{"compound": "delafossite copper indium oxide", "system": "In-site Ca, 1 in 7", "method": "HSE06", "remark": "doubtful: it includes the strain energy of another functional's geometry", "substitution energy E_sub [eV]": -1.94}
{"compound": "trigonal RbLiGeF6(11-20)", "space_group": "#149", "system": "10.4 Å film", "method": "PBEsol", "theoretical lowest direct bandgap [eV]": 3.342}
{"compound": "tetragonal intermetallic CaGa4(100)", "space_group": "#139", "system": "10.8 Å film", "method": "HSE06", "vacuum work function [eV]": 3.93}
{"compound": "Ta2NbW9", "space_group": "Immm", "method": "r2SCAN", "bulk elastic modulus [GPa]": 288}
{"compound": "trigonal La3P2S", "space_group": "#164", "system": "neutral La vacancy (next to 3 P and 3 S), 54-atom cell", "method": "rMS-RPBEl", "remark": "doubtful", "density of states within about 0.4 eV of the Fermi energy [states/eV per atom]": 0.233}
{"compound": "orthorhombic Sr2ZnPAs(110)", "space_group": "#36", "system": "12.2 Å film", "method": "PBEsol", "CBM depth below vacuum [eV]": 2.01}
{"compound": "tetragonal intermetallic Ti8AgPdZn2", "space_group": "#139", "method": "PBEsol", "density of states within about 0.4 eV of the Fermi energy [states/eV per atom]": 0.769, "shear modulus (VRH average) [GPa]": 54.88, "Young's modulus (Voigt–Reuss–Hill average) [GPa]": 144.6, "largest normal-mode wavenumber at the simulation cell's Brillouin-zone center [cm-1]": 292.3, "ΔH_mix relative to Ti4AgZn (P4/mmm) and Ti4PdZn (P4/mmm) [meV/atom]": 7.197, "νH": 0.317}
{"compound": "monoclinic calcium palladium germanide (CaPdGe)", "space_group": "#14", "system": "(010) slab, 11.4 Å film", "method": "LDA", "density of states within about 0.2 eV of the Fermi energy [states/eV per atom]": 0.497}
{"compound": "monoclinic rubidium lithium cadmium oxide (RbLiCd3O4)", "space_group": "#8", "system": "neutral Li-on-Cd antisite defect (site 3 of 3), 27-atom cell", "method": "r2SCAN", "theoretical max. energy gap near EF [eV]": 1.348, "theoretical HOMO-LUMO energy gap ΔEHL [eV]": 0.047}
{"compound": "Rb2KAt3", "space_group": "P-3m1", "system": "(11-20) surface, 10.4 Å film", "method": "PBEsol", "surface energy σ [J/m2]": 0.16}
{"compound": "trigonal In2Ga4As3Sb3", "space_group": "#157", "system": "As-site Si, 1 in 9", "method": "SCAN+rVV10", "remark": "doubtful: it includes the strain energy of another functional's geometry", "substitution energy E_sub [eV]": 1.18}
{"compound": "orthorhombic mercury zinc telluride (Hg3Zn2Te5)", "space_group": "#44", "system": "(100) slab, 8.9 Å film", "method": "HSE06", "theoretical band gap Eg [eV]": 1.68}
{"compound": "intermetallic Hf2Ta3", "system": "(001) thin film, about 9 Å thick ({433} on the underlying cubic axes), with Sc for the outermost Hf", "method": "vdW-DF2", "vacuum work function [eV]": 2.84}
{"compound": "orthorhombic intermetallic Cr4Ni(010)", "space_group": "#69", "system": "7.7 Å film", "method": "r2SCAN", "density of states within about 0.2 eV of the Fermi energy [states/eV per atom]": 1.070}
{"compound": "tetragonal intermetallic Sr2AuCu3Sn4", "space_group": "#115", "system": "neutral Sn vacancy (site 1 of 3), 30-atom cell, from the pure elements", "method": "optPBE-vdW", "remark": "doubtful: it includes the strain energy of another functional's geometry", "ΔEf [eV]": 0.94}
{"compound": "Bi2InS4I", "space_group": "C2/m", "method": "HSE06", "theoretical band gap Eg [eV]": 2.07}
{"compound": "orthorhombic rubidium cobalt nickel sulfide (Rb2CoNi2S4)", "space_group": "#69", "system": "neutral Co vacancy, 36-atom cell", "method": "r²SCANh", "remark": "doubtful", "theoretical max. energy gap near EF [eV]": 0.811}
{"compound": "zinc-blende gallium monophosphide", "system": "Ga-site Be, 1 in 16", "method": "r2SCAN", "cell length a [Å]": 5.418, "average nearest-neighbor distance at the 4-coordinate dopant site [Å]": 2.201, "relative change in volume per atom [%]": -1.813}
{"compound": "rhombohedral titanium tantalum niobium carbide (Ti2TaNbC3)", "space_group": "#160", "method": "r2SCAN", "theoretical band gap Eg [eV]": 0.00}
{"compound": "orthorhombic SnGe2Si3N8", "space_group": "#44", "system": "N-site P (next to 2 Ge and 2 Si), 1 in 16", "method": "PBEsol", "theoretical max. energy gap near EF [eV]": 0.631, "theoretical HOMO-LUMO energy gap ΔEHL [eV]": 0.631}
{"compound": "Co5Pt7", "space_group": "Cm", "system": "Ir substituting for Co (site 4 of 5), 1 in 15", "method": "r2SCAN", "cell length a [Å]": 11.33, "lattice parameter b [Å]": 3.817, "length of lattice vector c [Å]": 8.560, "average nearest-neighbor distance at the 12-coordinate dopant site [Å]": 2.649, "relative change in volume per atom [%]": 0.574}
{"compound": "trigonal TaSn2SSe5", "space_group": "#156", "system": "neutral Se vacancy (site 4 of 5), 36-atom cell, from the pure elements", "method": "PET-OMAD-S (machine-learned potential)", "remark": "doubtful: it includes the strain energy of another functional's geometry", "ΔEf [eV]": 1.24}
{"compound": "trigonal cadmium mercury zinc telluride (CdHgZnTe3)", "space_group": "#156", "system": "Zn-site In (site 2 of 2), 1 in 8", "method": "MS-B86bl", "remark": "doubtful: it includes the strain energy of another functional's geometry", "substitution energy E_sub [eV]": 0.58}
{"compound": "monoclinic indium aluminum sulfide (InAlS2)", "space_group": "#12", "method": "r2SCAN", "remark": "doubtful: it includes the strain energy of another functional's geometry", "E_f [eV/atom]": -0.97}
{"compound": "SrO2", "space_group": "Immm", "system": "(100) surface, 6.3 Å film", "method": "r2SCAN", "surface energy σ [J/m2]": 0.91}
{"compound": "orthorhombic chromium titanium hafnium nitride (Cr2TiHf2N5)", "space_group": "#44", "method": "SevenNet-0 (machine-learned potential)", "E_f [eV/atom]": -1.22}
{"compound": "tetragonal intermetallic Mg3PtAu2(110)", "space_group": "#123", "system": "11.2 Å film", "method": "HSE06", "remark": "doubtful", "density of states within about 0.2 eV of the Fermi energy [states/eV per atom]": 0.298}
{"compound": "monoclinic NbWS2Se2", "space_group": "#8", "system": "neutral Cu in an interstitial position, 24-atom cell, from the pure elements", "method": "PET-MAD-S 1.6 (machine-learned potential)", "remark": "doubtful: it includes the strain energy of another functional's geometry", "ΔEf [eV]": -0.33}
{"compound": "monoclinic scandium aluminum niobium oxide (ScAlNb2O8)", "space_group": "#8", "system": "neutral native Nb interstitial, 36-atom cell", "method": "revPBE0", "theoretical max. energy gap near EF [eV]": 3.275, "theoretical HOMO-LUMO energy gap ΔEHL [eV]": 1.591, "net μ_spin per cell [μ_B]": 1}
{"compound": "orthorhombic La5PAs4(010)", "space_group": "#71", "system": "6.1 Å film", "method": "r²SCAN+D3(BJ)-ATM", "surface energy σ [J/m2]": 0.74}
{"compound": "orthorhombic intermetallic IrCoRhAl4", "space_group": "#38", "method": "HSE06", "bulk elastic modulus [GPa]": 181}
{"compound": "As2Se3", "space_group": "C2/m", "system": "C substituting for As (3-fold site), 1 in 12", "method": "LDA", "remark": "doubtful: it includes the strain energy of another functional's geometry", "substitution energy E_sub [eV]": 3.51}